Simulation summary

1. diamond cubic Si [Fd-3m], C on Si's site next to interstitial C, charge -1, spin 1/2, about C2v symmetry, nucleus: Si with 1 C at 1.85 Å and 3 Si at 2.34 to 2.43 Å, 2.77 Å from the atom with the most spin, mean of 2 alike: PBEsol on HSE06 geometries (remark: the isotropic part lacks core polarization) isotropic part of the ²⁹Si hyperfine tensor -114 MHz, axial component b of the ²⁹Si hyperfine tensor (A∥ = a + 2b) -4.39 MHz